Computed values

Ca4Ag2In [P63/mmc] by r2SCAN meta-GGA → real part of the dielectric function at 633 nm -9.9, imaginary part of the dielectric function at 633 nm 8.0